DFT results

* PdAgZn2 (space group Fm-3m), Cu substituting for Pd, 1 in 8: HSE06 density of states N(E) averaged over approximately EF ± 0.4 eV 0.249 states/eV per atom
* Ba₂Pd₆SiP (space group No. 166): HSEsol density of states N(E) averaged over approximately EF ± 0.4 eV 0.308 states/eV per atom